Q: What does r²SCAN+rVV10 give for a neutral Bi vacancy in BiSbTe3 [P2/m] (Bi-rich)?
A: The defect formation energy is 1.48 eV.

Task: estimate the r2SCAN result for a neutral P vacancy in HfP2 [Pnma] (site 4c at 0.11 0.25 0.46, P-rich).
Answer: defect formation energy 0.96 eV

Task: estimate the r2SCAN result for a neutral Rb vacancy in Rb3MgH5 [I4/mcm] (site 8h at 0.18 0.68 0, Rb-rich).
Answer: defect formation energy 2.84 eV

Q: What does r²SCAN+rVV10 give for a neutral tellurium monovacancy in HfTe5 [Cmcm] (8f position, fractional coordinates 0, 0.43, 0.65, tellurium-rich environment)?
A: The defect formation energy is 0.78 eV.

Q: What does r²SCAN+rVV10 give for a neutral hydrogen monovacancy in brucite Mg(OH)2 [P-3m1] (μ_H at the H-rich limit)?
A: The defect formation energy is 2.95 eV.

Task: estimate the r2SCAN result for a neutral tantalum monovacancy in TaVO5 [Pnma] (μ_Ta at the Ta-rich limit).
Answer: defect formation energy 16.14 eV

Task: estimate the r2SCAN result for a neutral Pd vacancy in ZrAl3-type Pd3In [I4/mmm] (site 4d at 0 0.5 0.25, Pd-rich).
Answer: defect formation energy 1.12 eV

Q: What does r2SCAN give for a neutral nickel monovacancy in Ta3Ni2Si [Fd-3m] (μ_Ni at the Ni-rich limit)?
A: The defect formation energy is 2.34 eV.

Task: estimate the r2SCAN result for a neutral nickel monovacancy in YNi2Si [Pnma] (μ_Ni at the Ni-rich limit).
Answer: defect formation energy 1.29 eV

Q: What does r2SCAN give for a neutral sulfur monovacancy in Y6Ge3SeS2 [C2/m] (μ_S at the S-rich limit)?
A: The defect formation energy is 5.17 eV.

Task: estimate the r2SCAN result for a neutral bismuth monovacancy in Bi4Ti3O12 [Pc] (2a site (0.45, 0.25, 0.74), Bi-rich conditions).
Answer: defect formation energy 5.87 eV

Task: estimate the r2SCAN result for a neutral strontium monovacancy in Sr2Sc2(B2O5)(BO3)2 [P-1] (μ_Sr at the Sr-rich limit).
Answer: defect formation energy 10.31 eV

Q: What does r2SCAN give for a neutral Ge vacancy in Hf2CuGe [P21/m] (Ge-rich)?
A: The defect formation energy is 3.46 eV.

Q: What does r2SCAN give for a neutral aluminum monovacancy in Fe5Al6 [Immm] (lattice site 8l, (x, y, z) = (0, 0.28, 0.16), aluminum-rich environment) (remark: ends as Fe on Al's site beside a vacancy of Fe)?
A: The defect formation energy is 0.88 eV.

Q: What does r²SCAN+rVV10 give for a neutral carbon monovacancy in C7H8O2S [P21/c] (4e site (0.44, 0.54, 0.78), under C-rich conditions)?
A: The defect formation energy is 0.68 eV.

Q: What does r2SCAN give for a neutral holmium monovacancy in HoFe4Al8 [I4/mmm] (μ_Ho at the Ho-rich limit)?
A: The defect formation energy is 3.35 eV.